First-principles data

According to HSE06-D3(BJ)//r²SCAN+rVV10 with a ωB97M-V cluster correction, the etch step (*Ge)(*GeH)GeBr2 + HBr(g) → (*Ge)GeBr3 + *GeH2 (HBr breaking the Ge-Ge chain bond; once the site has reacted with 1 HBr) on Ge(110), with one H on each top Ge atom (1.36 nm² cell) (remark: not checked against measurements) has an adsorption energy before reaction (negative if bound) of -0.25 eV.
According to RPBE//r²SCAN+rVV10, the reaction Co(CO)3(NO) → Co(CO)2(NO)* + CO (neutral ligand's displacement) on α-cristobalite SiO2(101) with 4.9 Q3 silanols (single Si-OH) per nm² (1.63 nm² simulation cell) (remark: not checked against measurements) has an adsorption energy before reaction (negative if bound) of 0.28 eV, a reaction energy (from the separated reactants to the separated products) of 1.37 eV, a reaction energy (from the separated reactants to the adsorbed products, before desorption) of 1.55 eV and a desorption energy of the gaseous product of -0.18 eV.
According to HSE06-D3(BJ)//r²SCAN+rVV10, the reaction SiHCl3(g) → SiCl3* + H* (dissociative adsorption) at two top atoms that face each other across a trough (bare Si and bare Si) on Si(110) with H termination away from the reaction site (1.25 nm² simulation cell) (remark: not checked against measurements) has an adsorption energy before reaction (negative if bound) of -0.51 eV and a reaction energy (from the separated reactants to the product) of -2.54 eV.
According to rev-vdW-DF2//r²SCAN+rVV10, the etch step F2(g) → F (on a further H) + F (on a further N), with the surface's N-H parted, which frees HF (the first reaction of F2 near the Si-N back bond of (*N)3SiF) on non-crystalline Si3N4 with areal densities of 4.3 fluorine atoms/nm² and 4.3 NH groups/nm² (near the site: one N that starts bonded to Si at 1.74, Si at 1.77 and Si at 1.79 Å, 1.16 nm² cell) (remark: not checked against measurements; one patch of a glass that a learned potential made; one site of one small amorphous model; the surface is metastable, as it has a lower form) has an adsorption energy before reaction (negative if bound) of -0.37 eV.
According to ωB97M-V//r²SCAN+rVV10, the etch step CF3I(g) → CF3 (on 1 In) + I (on 1 As) (CF3I breaking its C-I bond) on clean InAs(110) slab (in-plane supercell area: 1.57 nm2) (remark: not checked against measurements) has an adsorption energy before reaction (negative if bound) of -0.55 eV and a reaction energy (from the separated reactants to the product) of -0.70 eV.
At the HSE06-D3(BJ)//r²SCAN+rVV10 level, the etch step *GaF2 + HF(g) → *GaF2-F + H (on 1 N) (HF splitting its H-F bond) on GaN(0001) with 0.75 ML F (relative to top-layer Ga) (in-plane supercell area: 1.05 nm2) (remark: not checked against measurements; the polar slab has an unscreened field) shows an adsorption energy before reaction (negative if bound) of -1.10 eV.
At the ωB97M-V//r²SCAN+rVV10 level, the reaction Si2Cl6 → SiCl3* + SiCl3* (dissociative adsorption; SiCl3 = trichlorosilyl) on clean (0001) surface of the α polymorph of Al2O3 (1.37 nm² simulation cell) (remark: not checked against measurements) shows an adsorption energy before reaction (negative if bound) of -1.07 eV and a reaction energy (from the separated reactants to the product) of -2.49 eV.
According to rev-vdW-DF2//r²SCAN+rVV10, the reaction WCl5 → WCl4* + Cl* (dissociative adsorption) on bare W(110) (1.13 nm² cell) (remark: not checked against measurements) has an adsorption energy before reaction (negative if bound) of -5.65 eV, a reaction energy (from the separated reactants to the product) of -5.84 eV and a reaction energy (from the separated reactants to the product, at the best site found) of -6.50 eV.